{"formula": "TiBr4 adsorbed on Al-terminated Al3Ti(110) precovered with 17.1 H per nm²", "case": "1.4 nm² cell", "xc": "RPBE//rev-vdW-DF2", "remark": "the same calculation in rev-vdW-DF2 missed its lab check on clean surfaces; the search may have missed a lower arrangement of the layer", "E_ads (negative if bound) [eV]": -0.24}
{"formula": "wurtzite ZnO containing 50 at.% calcium relative to total cations", "case": "stress-free, one quasi-random Zn24Ca24O48 cell", "xc": "r²SCAN+rVV10", "remark": "this method missed its lab check", "high-frequency dielectric constant perpendicular to the c axis": 3.63, "ion-clamped dielectric constant parallel to c": 3.63}